{"formula": "LiAgBrI", "sg": "R3m, no. 160", "xc": "DFT-PBE", "electron effective mass [m_0]": 0.26}
{"formula": "HfNb6N7", "sg": "R-3m", "xc": "DFT-PBEsol", "mean atomic volume [A^3/atom]": 10.6}
{"formula": "CuZn3O4", "sg": "Pm, no. 6", "xc": "MACE-MPA-0 (machine-learned potential)", "mean atomic volume [A^3/atom]": 12.3}
{"formula": "BaMoO3", "sg": "Pm-3m, no. 221", "case": "at 20 GPa", "xc": "LAK", "mean atomic volume [A^3/atom]": 12.5}
{"formula": "In2GaP3", "sg": "P3m1, no. 156", "xc": "MACE-MPA-0 (machine-learned potential)", "mean atomic volume [A^3/atom]": 24.8}
{"formula": "HfZrNb2O8", "sg": "C222, no. 21", "xc": "DFT-r2SCAN", "remark": "doubtful", "DOS within ~0.4 eV of E_F [states/eV per atom]": 0.508}
{"formula": "Al4P3As", "sg": "Amm2, no. 38", "xc": "DFT (LDA)", "mean high-frequency relative permittivity": 8.652, "directionally averaged long-wavelength refractive index": 2.941}
{"formula": "Ca3PtVO6", "sg": "R-3c, no. 167", "xc": "DFT-r2SCAN", "magnetization M [μB per atom]": 0.00}
{"formula": "4H-Ge", "sg": "P63/mmc, no. 194", "case": "-1% biaxial strain in the (0001) plane", "xc": "PW91", "minimum optical phonon frequency ω_min at the Γ point (imaginary modes negative) [1/cm]": 46.84}
{"formula": "Sc5AlN6", "sg": "P-6m2, no. 187", "xc": "DFT-HSE06", "calculated direct band gap [eV]": 2.664}
{"formula": "InBNP", "sg": "P3m1", "case": "at 12 GPa", "xc": "DFT-PBEsol", "volumetric change [%]": -7.314}
{"formula": "W2Se3Te", "sg": "P-3m1, no. 164", "case": "+3.6% shear strain between [1-100] and [11-20]", "xc": "rVV10", "E_strain [meV atom⁻¹]": 5.835, "σ_shear [GPa]": 2.291}
{"formula": "AuGaSSe", "case": "2D sheet", "xc": "rSCAN", "DOS within ~0.2 eV of E_F [states/eV per atom]": 0.572}
{"formula": "ZrTi3Si4", "sg": "Pmmm, no. 47", "xc": "PET-OMAD-S (machine-learned potential)", "remark": "without LO-TO splitting", "maximum zone-center phonon frequency (no LO-TO splitting) [1/cm]": 374}
{"formula": "YScSi2O7", "sg": "C2, no. 5", "case": "-2% biaxial strain in the (001) plane", "xc": "DFT-PBE", "calculated direct band gap [eV]": 4.873}
{"formula": "Mg3ZnO4", "sg": "P3m1", "case": "+1.5% biaxial strain in the (11-20) plane", "xc": "rigid-ion Morse (force field)", "E_strain [meV atom⁻¹]": 2.184, "half-trace of the in-plane stress tensor (compression negative) [GPa]": 2.049}